Simulation summary

SrMn3(PO4)3 (Imma), at 600 K | r²SCAN+U | lattice thermal conductivity: 2.0 W/mK | isotope-pure lattice thermal conductivity (LTC): 2.1 W/mK | lattice thermal conductivity at a grain size of 100 nm: 1.8 W/mK | lattice contribution to the thermal diffusivity: 0.70 mm²/s | isochoric heat capacity Cv: 2.91 MJ/(m³ K) | specific-heat-weighted anharmonic phonon linewidth in percent of frequency: 4.0
Ag1 Nb1 Rb2 S4 (Fddd, #70), at T = 300 K | r²SCAN+rVV10 | lattice thermal conductivity κL in the a direction: 0.65 W/mK | κph ∥ b: 0.35 W/mK | lattice thermal conductivity along the c axis: 0.36 W/mK